1. transition state of the gas-phase ligand exchange SiH2(CH3)2 + SiH4 → SiH3CH3 + SiH3CH3, singlet path: ωB97X-D3(BJ) imaginary-mode wavenumber (magnitude) 504 cm^-1, length of the additional Si–Si bond between the two reactants 2.60 angstrom, Mayer bond order for the extra Si-Si bond linking the two reactants 0.34, sum of Hirshfeld atomic charges Σq over the fragment from reactant 1 0.09 e
2. second saddle point along the reaction path for Hf–O bond rupture by H<sub>3</sub>PO<sub>4</sub> in water-solvated Hf(OH)<sub>2</sub>F-OHf(OH)<sub>3</sub> (cluster model for HfO<sub>2</sub>), 3 further explicit waters, etchant at 1 mol/L, a path on which the metal first binds the new group; at this point: H transfer: B3LYP-D4/C-PCM abs(ν<sub>imag</sub>) 925 cm^-1
3. gas-phase TS for protolytic formation of InH<sub>2</sub>(CH<sub>3</sub>) from InH(CH<sub>3</sub>)<sub>2</sub> and H<sub>2</sub> with release of CH<sub>4</sub>, singlet path: ωB97X-D3(BJ) imaginary-mode wavenumber (magnitude) 1576 cm^-1, In–H distance for the extra bond between the two reactants 1.88 angstrom, Mayer bond order of the extra indium–hydrogen bond connecting the two reactant fragments 0.20, sum of Hirshfeld atomic charges Σq over the fragment from reactant 1 0.06 e
4. the transition state of the gas-phase protolysis B(CH3)3 + CH3SH → B(CH3)2(SCH3) + CH4, singlet path: ωB97X-D3(BJ) imaginary-mode wavenumber (magnitude) 1078 cm^-1, B–H distance for the extra bond between the two reactants 1.40 angstrom, Mayer bond order of the extra boron–hydrogen bond connecting the two reactant fragments 0.20, sum of Hirshfeld atomic charges Σq over the fragment from reactant 1 -0.10 e
5. transition state of the gas-phase protolysis MoH2(EtCp)2 + HCOOH → MoH(EtCp)2(HCOO) + H2, singlet path: ωB97X-D3(BJ) imaginary-mode wavenumber (magnitude) 541 cm^-1, Mo–H distance for the extra bond between the two reactants 2.38 angstrom, Mayer bond order of the extra molybdenum–hydrogen bond connecting the two reactant fragments 0.16, sum of Hirshfeld atomic charges Σq over the fragment from reactant 1 0.55 e